We ran r2SCAN meta-GGA on Mn$_{3}$Pt$_{7}$ (C2/m, No. 12) and found that its C44 is 109 GPa, its C55 is 68.3 GPa, its C66 is 115 GPa, its C15 is 17.4 GPa, its C25 is 2.0 GPa and its C35 is -18.5 GPa. We ran r2SCAN+U on MgFeF$_{5}$ (P2$_{1}$/c, No. 14) and found that its C11 is 89.1 GPa, its C12 is 54.9 GPa, its C13 is 29.6 GPa, its C22 is 138 GPa, its C23 is 41.4 GPa and its C33 is 117 GPa. When ordered LaGa$_{2.5}$Al$_{0.5}$ (Amm2, No. 38) is calculated with r2SCAN meta-GGA, the C44 is 32.2 GPa, the C55 is 53.8 GPa and the C66 is 64.9 GPa. When BiGaSe$_{3}$ (Ama2, No. 40) is calculated with r2SCAN+rVV10 (remark: elastically unstable), the C11 is 71.3 GPa, the C12 is 14.4 GPa, the C13 is 18.0 GPa, the C22 is 29.2 GPa, the C23 is 12.7 GPa and the C33 is 46.4 GPa. When Hf$_{3}$NiIr$_{2}$ZnAl$_{2}$ (Amm2, No. 38) is calculated with r2SCAN meta-GGA, the C44 is 76.3 GPa, the C55 is 109 GPa and the C66 is 108 GPa. When C$_{8}$H$_{7}$NdO$_{9}$ (P$\bar{1}$, No. 2) is calculated with r2SCAN+rVV10, the C24 is 3.5 GPa, the C25 is 1.5 GPa, the C26 is -15.3 GPa, the C34 is 5.2 GPa, the C35 is -0.9 GPa and the C36 is -1.7 GPa. When CaSO$_{4}$ (anhydrous calcium sulfate) (Pmn2$_{1}$, No. 31) is calculated with r2SCAN meta-GGA, the C44 is 34.1 GPa, the C55 is 20.2 GPa and the C66 is 19.3 GPa. We ran r2SCAN meta-GGA on Eu$_{2}$AgSi$_{3}$ (Fddd, No. 70) and found that its C11 is 169 GPa, its C12 is 46.9 GPa, its C13 is 30.0 GPa, its C22 is 170 GPa, its C23 is 29.6 GPa and its C33 is 87.2 GPa.